DFT results

formula	method	remark	atomic adsorption energy with respect to the isolated atom (negative means binding) [eV]
isolated Fe adatom on Rh(111)	RPBE	the same calculation in r2SCAN+rVV10 missed its lab check on metal adatoms	-3.566
isolated Cu adatom on Ag(100)	PBEsol	the same calculation in r2SCAN+rVV10 missed its lab check on metal adatoms	-3.053
a single Ni adatom on Pt(111) under 1.5% of biaxial tension	r²SCAN+rVV10	this method missed its lab check on metal adatoms; the slab's magnetism may be an artefact	-4.182